Calculated properties

At the LDA level, WNbS2Se2 (P-6m2) (remark: doubtful: it includes the strain energy of another functional's geometry) shows a ΔEf of -0.9 eV per atom. According to PET-OMat-S (machine-learned potential), Mn2Co5Ni (P4/mmm) has a ΔEf of 0.0 eV per atom. According to RPBE, scheelite-type rubidium pertechnetate (I41/a) (remark: doubtful: it includes the strain energy of another functional's geometry) has a ΔEf of -1.7 eV per atom. According to RPBE, Ba3GeTe4 (Pm-3m) has a ΔEf of -1.4 eV per atom. According to GGA-PBE, RhCu (Cm) has a ΔEf of 0.1 eV per atom. At the GGA-PBEsol level, vanadium(IV) oxide (VO2) (I41/amd) (remark: doubtful: it includes the strain energy of another functional's geometry) shows a ΔEf of -2.4 eV per atom. As measured, V2O4 (P21/c) has a formation enthalpy of -342 kcal/mol (298 K). At the GGA-PBEsol level, CGeSi14 (P-42m) shows a ΔEf of 0.1 eV per atom. At the PBE+D3 level, Na2Pb6BiSbO12 (R-3) (remark: doubtful: it includes the strain energy of another functional's geometry) shows a ΔEf of -1.3 eV per atom. At the PBE+U level, Mn3Ta2O8 (C2/c) shows a ΔEf of -2.8 eV per atom. At the GGA-PBEsol level, Pb4SSeTe2 (P2/m) (remark: doubtful: it includes the strain energy of another functional's geometry) shows a ΔEf of -0.4 eV per atom. At the r²SCAN level, zinc germanium dinitride (ZnGeN2) (R3m) shows a ΔEf of -0.1 eV per atom. According to r²SCAN, Li2CdSn (Fm-3m) has a ΔEf of -0.3 eV per atom. According to LDA, SnHfS2Te2 (Pm) has a ΔEf of -0.7 eV per atom. At the revPBE+D3(BJ) level, Ga3P2As (P3m1) shows a ΔEf of -0.3 eV per atom. According to GGA-PBE, Dy2CoGa8 (P4/mmm) has a ΔEf of -0.5 eV per atom. According to MACE-MPA-0 (machine-learned potential), V2WNb2C5 (R-3m) has a ΔEf of -0.3 eV per atom.